Calculated properties

crystal & symmetry & system & functional & result \\
\hline
GaN & - & iron incorporated on the gallium sublattice neighboring a missing nitrogen atom, charge +2, spin 2, about Cs symmetry, nucleus: Ga with 4 N at 1.93 to 1.96 Å, 3.21 Å from the atom with the most spin, mean of 2 alike & PBEsol on HSE06 geometries & ⁶⁹Ga quadrupole coupling constant 6.59 MHz; spin density integrated over the atom's Voronoi cell 0.016 electrons \\
beta-Ga2O3 & - & nitrogen incorporated on the oxygen sublattice neighboring a missing oxygen atom, charge +2, spin 1/2, on the O site with 4 Ga at a mean 2.01 Å and the O site with 3 Ga at a mean 1.87 Å, about C1 symmetry, nucleus: Ga with 3 O at 1.83 to 1.87 Å and 1 N at 1.90 Å, 1.9 Å from the atom with the most spin & PBEsol on HSE06 geometries & ⁶⁹Ga quadrupole coupling constant 13.0 MHz; spin density integrated over the atom's Voronoi cell 0.000 electrons \\
InGaZnO4 & P2/m & aluminum incorporated on the zinc sublattice neighboring a missing indium atom, Ga and Zn ordered in rows, charge -1, spin 1/2, on the In site with 6 O at a mean 2.19 Å, about Cs symmetry, nucleus: Ga with 5 O at 1.85 to 2.16 Å, 4.63 Å from the atom with the most spin, mean of 2 alike & HSE06 hybrid DFT & ⁶⁹Ga quadrupole coupling constant -16.4 MHz; asymmetry parameter η 0.79; spin density integrated over the atom's Voronoi cell 0.000 electrons \\